1. Al$_{2}$Se$_{2}$ClBr (Pmm2), -2.4% isotropic strain within the (001) plane: PBE+D3(BJ) softest optical mode frequency at q = 0 (negative if unstable) 53.31 cm^-1, ε$_{∞}$ (isotropic average) 5.600, polarization-averaged long-wavelength refractive index 2.366